{"compound": "triclinic In1 P1 S1 Se3", "space_group": "P1", "method": "PET-OMAD-S (machine-learned potential)", "shear modulus (Hill average) [GPa]": 9.81, "Young's modulus (Hill average) [GPa]": 25.05, "Poisson's ratio (Hill average)": 0.278, "longitudinal speed of sound in a polycrystal [km/s]": 2.701, "transverse speed of sound in a polycrystal [km/s]": 1.499, "elastic Debye temperature [K]": 167.2}
{"compound": "rhombohedral Pb3 Pt1 Se1 Te3", "space_group": "R3m", "method": "SevenNet-l3i5 (machine-learned potential)", "remark": "doubtful: it relaxed to a cell whose proportions differ from the given one's by over 8%", "shear modulus (Hill average) [GPa]": 18.87, "Young's modulus (Hill average) [GPa]": 50.04, "elastic constant C11 [GPa]": 74.19, "elastic constant C12 [GPa]": 31.72, "elastic constant C13 [GPa]": 38.87, "elastic constant C33 [GPa]": 63.00}
{"compound": "Ca2PtAu3", "space_group": "R-3m", "method": "PET-OMat-S (machine-learned potential)", "shear modulus (Hill average) [GPa]": 25.54, "Young's modulus (Hill average) [GPa]": 70.12, "elastic constant C11 [GPa]": 118.0, "elastic constant C12 [GPa]": 78.58, "elastic constant C13 [GPa]": 71.15, "elastic constant C33 [GPa]": 153.5}
{"compound": "monoclinic Au1 Pd4", "space_group": "C2/m", "method": "PET-OMat-S (machine-learned potential)", "shear modulus (Hill average) [GPa]": 37.41, "Young's modulus (Hill average) [GPa]": 103.9, "Poisson's ratio (Hill average)": 0.389, "longitudinal speed of sound in a polycrystal [km/s]": 3.969, "transverse speed of sound in a polycrystal [km/s]": 1.693, "elastic Debye temperature [K]": 226.8}
{"compound": "tetragonal Au1 I4 K5", "space_group": "I4/mmm", "method": "DFT (PBEsol)", "shear modulus (Hill average) [GPa]": 5.97, "Young's modulus (Hill average) [GPa]": 15.41, "elastic constant C11 [GPa]": 19.98, "elastic constant C12 [GPa]": 13.39, "elastic constant C13 [GPa]": 3.32}
{"compound": "rhombohedral Co1 F6 Mn1", "space_group": "R-3", "method": "PET-OMat-S (machine-learned potential)", "remark": "not the ground state", "shear modulus (Hill average) [GPa]": 31.28, "Young's modulus (Hill average) [GPa]": 69.37, "elastic constant C11 [GPa]": 57.18, "elastic constant C12 [GPa]": -4.65, "elastic constant C13 [GPa]": 24.92, "elastic constant C33 [GPa]": 91.24}
{"compound": "Ga5N2P3", "space_group": "R3m", "method": "DFT (PBEsol)", "shear modulus (Hill average) [GPa]": 55.56, "Young's modulus (Hill average) [GPa]": 141.4, "elastic constant C11 [GPa]": 175.1, "elastic constant C12 [GPa]": 66.28, "elastic constant C13 [GPa]": 56.53, "elastic constant C33 [GPa]": 229.0}
{"compound": "Hf2S3Se", "space_group": "C2/m", "method": "PET-MAD-S 1.6+D3(BJ) (machine-learned potential)", "shear modulus (Hill average) [GPa]": 19.43, "Young's modulus (Hill average) [GPa]": 48.85, "Poisson's ratio (Hill average)": 0.257}